## orthorhombic Cs<sub>2</sub>PdBi<sub>2</sub> (Cmcm, No. 63), (010) slab, film 7.6 angstroms in thickness
PET-OMat-S (machine-learned potential) results
γ<sub>surf</sub>: 0.1 J/m²

## La6GaSn2 (P-62m)
PET-OMAD-S (machine-learned potential) results
cell volume per atom: 31 Å^3/atom